First-principles data

Compound & Space group & System & Method & Remark & Result \\
\hline
rubidium auride & Pm-3m & Zn on the Au site (Zn$_{\mathrm{Au}}$), 1 of 16 replaced & GGA-PBE & doubtful & cell spin magnetic moment 0.245 Bohr magnetons; largest single-site spin moment (m$_{max}$) 0.033 Bohr magnetons \\
B1 Be2 F2 K1 O3 & R32 & Cl on the O site (Cl$_{\mathrm{O}}$), 1 of 12 replaced & r2SCAN+D3(BJ) & - & cell spin magnetic moment 1 Bohr magnetons; largest single-site spin moment (m$_{max}$) 0.122 Bohr magnetons \\
Cd1 K1 Sb1 & P4/nmm & neutral vacancy on the Cd sublattice (V$_{\mathrm{Cd}}$), 24-atom simulation cell & r²SCAN & doubtful: the moment doesn't fit the electron count, so bands are partly filled on this k-mesh & cell spin magnetic moment 0.665 Bohr magnetons; largest single-site spin moment (m$_{max}$) 0.062 Bohr magnetons \\
willemite-II silicon nitride & - & C on the N site (C$_{\mathrm{N}}$), 1 of 16 replaced & RPBE+D3 & - & cell spin magnetic moment 1 Bohr magnetons; largest single-site spin moment (m$_{max}$) 0.224 Bohr magnetons \\
ordered Ge$_{0.25}$Si$_{0.75}$O$_{2}$ & P2/m & N on the O site (N$_{\mathrm{O}}$) (site 4 of 4), doped with 12.5% nitrogen & r2SCAN+rVV10 & - & cell spin magnetic moment 1 Bohr magnetons; largest single-site spin moment (m$_{max}$) 0.600 Bohr magnetons \\
manganese sulfide & I-4m2 & neutral vacancy on the Mn sublattice (V$_{\mathrm{Mn}}$), biaxial ε$_{∥}$ = +2% on (001), 32 atoms/cell & GGA-PBE & doubtful: the moment doesn't fit the electron count, so bands are partly filled on this k-mesh & cell spin magnetic moment 3.407 Bohr magnetons; largest single-site spin moment (m$_{max}$) 4.031 Bohr magnetons \\
Al1 Ge1 Na3 Se1 & Cc & neutral vacancy on the Al sublattice (V$_{\mathrm{Al}}$), 24-atom simulation cell & DFT-LDA & doubtful & cell spin magnetic moment 0.003 Bohr magnetons; largest single-site spin moment (m$_{max}$) 0.001 Bohr magnetons \\
ordered W$_{0.5}$Mo$_{0.5}$Te$_{2}$ & P-6m2 & Sc on the Mo site (Sc$_{\mathrm{Mo}}$), 1 of 4 replaced & r2SCAN+rVV10 & doubtful: the moment doesn't fit the electron count, so bands are partly filled on this k-mesh & cell spin magnetic moment 2.881 Bohr magnetons; largest single-site spin moment (m$_{max}$) 0.762 Bohr magnetons \\
Ba3SrNb2O9 & P-3m1 & La substituting for Ba (12-fold site), 1 in 6 & r²SCAN & doubtful & cell spin magnetic moment 0.500 Bohr magnetons; largest single-site spin moment (m$_{max}$) 0.096 Bohr magnetons \\
ordered Ge$_{0.5}$Si$_{0.5}$S$_{2}$ & I-4 & Ga on the Ge site (Ga$_{\mathrm{Ge}}$), 1 of 5 replaced & r²SCAN & doubtful & cell spin magnetic moment 0.955 Bohr magnetons \\
ScBiO3 & R3c & Fe substituting for Sc, 1 in 6 & GGA-PBEsol & - & cell spin magnetic moment 5 Bohr magnetons; largest single-site spin moment (m$_{max}$) 4.128 Bohr magnetons \\
S2 Se2 V1 W1 & P3m1 & neutral vacancy on the W sublattice (v$_{\mathrm{W}}$), 24-atom simulation cell & HSEsol & - & cell spin magnetic moment 2.668 Bohr magnetons; largest single-site spin moment (m$_{max}$) 1.005 Bohr magnetons \\
Ge2SiN4 & Pm & neutral N vacancy (site 2 of 8), 42-atom cell & r2SCAN+rVV10 & - & cell spin magnetic moment 1 Bohr magnetons; largest single-site spin moment (m$_{max}$) 0.107 Bohr magnetons \\
ordered Mg$_{0.4}$Zn$_{0.6}$O & Imm2 & N on the O site (N$_{\mathrm{O}}$) (next to 3 Mg and 1 Zn), doped with 10% nitrogen & GGA-PBEsol & - & cell spin magnetic moment 0.999 Bohr magnetons; largest single-site spin moment (m$_{max}$) 0.444 Bohr magnetons \\
Hf2 S8 Sn1 Zr1 & P2/m & Bi on the Hf site (Bi$_{\mathrm{Hf}}$) (site 2 of 2), 1 of 4 replaced & PBE+D3(BJ) & doubtful & cell spin magnetic moment 0.211 Bohr magnetons; largest single-site spin moment (m$_{max}$) 0.021 Bohr magnetons \\
TiSn2Se6 & P-3m1 & As substituting for Se (site 3 of 3), 1 in 24 & DFT-LDA & doubtful: the moment doesn't fit the electron count, so bands are partly filled on this k-mesh & cell spin magnetic moment 0.652 Bohr magnetons; largest single-site spin moment (m$_{max}$) 0.244 Bohr magnetons \\
cubic strontium zirconate & - & N on the O site (N$_{\mathrm{O}}$), doped with 16.7% nitrogen & optB88-vdW & - & cell spin magnetic moment 1 Bohr magnetons; largest single-site spin moment (m$_{max}$) 0.486 Bohr magnetons \\
wurtzite aluminum nitride & P6$_{3}$mc & neutral Al-on-N antisite (Al$_{\mathrm{N}}$), 36-atom simulation cell & PBE+D3 & - & cell spin magnetic moment 2 Bohr magnetons; largest single-site spin moment (m$_{max}$) 1.051 Bohr magnetons \\
cristobalite-type boron phosphate & I-4 & Hg on the B site (Hg$_{\mathrm{B}}$), 1 of 8 replaced & TPSS & - & cell spin magnetic moment 1 Bohr magnetons; largest single-site spin moment (m$_{max}$) 0.188 Bohr magnetons \\
Cr2 O6 V1 & P4$_{2}$/mnm & Bi on the vanadium site (Bi$_{\mathrm{V}}$), 1 of 4 replaced & GGA-PBEsol & doubtful: the moment doesn't fit the electron count, so bands are partly filled on this k-mesh & cell spin magnetic moment 19.33 Bohr magnetons; largest single-site spin moment (m$_{max}$) 2.259 Bohr magnetons \\
ordered In$_{0.375}$Al$_{0.625}$N & Pm & Ti on the In site (Ti$_{\mathrm{In}}$) (site 1 of 3), 1 of 6 replaced & r²SCAN & - & cell spin magnetic moment 0.906 Bohr magnetons; largest single-site spin moment (m$_{max}$) 0.590 Bohr magnetons \\
ordered GaSe$_{0.25}$S$_{0.75}$ & P3m1 & Ge on the Ga site (Ge$_{\mathrm{Ga}}$) (site 2 of 4), 1 of 16 replaced & PBE+D3(BJ) & doubtful: the moment doesn't fit the electron count, so bands are partly filled on this k-mesh & cell spin magnetic moment 0.556 Bohr magnetons; largest single-site spin moment (m$_{max}$) 0.076 Bohr magnetons \\
cubic diamond (carbon) & - & B substitutional (B$_{\mathrm{C}}$), 1 of 32 replaced & r²SCAN & doubtful & cell spin magnetic moment 0.338 Bohr magnetons; largest single-site spin moment (m$_{max}$) 0.027 Bohr magnetons \\
ordered Mg$_{0.5}$Zn$_{0.5}$SnO$_{3}$ & R3 & neutral vacancy on the Sn sublattice (V$_{\mathrm{Sn}}$) (site 1 of 2), 40-atom simulation cell & GGA-PBE & - & cell spin magnetic moment 4 Bohr magnetons; largest single-site spin moment (m$_{max}$) 0.476 Bohr magnetons \\
Ge1 O6 Si2 & C2 & Bi on the Si site (Bi$_{\mathrm{Si}}$), 1 of 8 replaced & WC & - & cell spin magnetic moment 1 Bohr magnetons; largest single-site spin moment (m$_{max}$) 0.331 Bohr magnetons \\
Rh2O3(III)-type indium oxide & - & Zn on the In site (Zn$_{\mathrm{In}}$) (site 1 of 2), 1 of 16 replaced & optB88-vdW & doubtful: a missing or small moment may come from starting with too little spin, or none & cell spin magnetic moment 0.000 Bohr magnetons; largest single-site spin moment (m$_{max}$) 0.000 Bohr magnetons \\
wolframite-type scandium tantalate & - & Ca on the Sc site (Ca$_{\mathrm{Sc}}$), 1 of 4 replaced & AM05 & - & cell spin magnetic moment 0.999 Bohr magnetons; largest single-site spin moment (m$_{max}$) 0.130 Bohr magnetons \\
S1 Se1 Sn1 & P3m1 & P on the S site (P$_{\mathrm{S}}$) (site 1 of 2), 1 of 8 replaced & HSE & - & cell spin magnetic moment 1 Bohr magnetons; largest single-site spin moment (m$_{max}$) 0.220 Bohr magnetons \\
ordered TiPtGe$_{0.5}$Si$_{0.5}$ & P-4m2 & Au on the Pt site (Au$_{\mathrm{Pt}}$), 1 of 16 replaced & GGA-PBE & doubtful: the moment doesn't fit the electron count, so bands are partly filled on this k-mesh & cell spin magnetic moment 0.776 Bohr magnetons; largest single-site spin moment (m$_{max}$) 0.099 Bohr magnetons \\
ordered Ge$_{0.5}$Si$_{2.5}$N$_{4}$ & Pm & C on the N site (C$_{\mathrm{N}}$) (site 5 of 8), 1 of 16 replaced & PBEsol+D3 & - & cell spin magnetic moment 1 Bohr magnetons; largest single-site spin moment (m$_{max}$) 0.220 Bohr magnetons \\
periclase (magnesium oxide) & - & neutral vacancy on the Mg sublattice (V$_{\mathrm{Mg}}$), 32-atom simulation cell & GGA-PBEsol & - & cell spin magnetic moment 1.969 Bohr magnetons; largest single-site spin moment (m$_{max}$) 0.192 Bohr magnetons \\
Mg6 S2 Se3 Te1 & P3m1 & neutral vacancy on the Mg sublattice (V$_{\mathrm{Mg}}$) (next to 3 Se and 1 Te), 48-atom simulation cell & GGA-PBEsol & doubtful & cell spin magnetic moment 0.222 Bohr magnetons; largest single-site spin moment (m$_{max}$) 0.074 Bohr magnetons \\